Simulation summary

Q: What does TASK give for Cr3KS5 in C2/m, monoclinic (remark: not the ground state)?
A: The highest spin magnetic moment among all atomic sites is 3.344 Bohr magnetons.

Q: What does r²SCAN give for a neutral Ru-on-Hf antisite (13-fold site) in Al2Hf6Ru in P-62m, hexagonal (27-atom host supercell)?
A: The average DOS within approximately ±0.4 eV of the Fermi level is 0.836 states/eV per atom.

Task: estimate the sX-LDA result for a (110) slab of AsBiIn2 in I-42d, tetragonal (thickness t = 9.2 Å).
Answer: calculated lowest direct band-gap energy E_dir 0.728 eV

Q: What does PET-OMat-S (machine-learned potential) give for Se substituting for S (site 2 of 2) in MgCd2S3 in Immm (1 in 15)?
A: The substitution energy is 0.22 eV.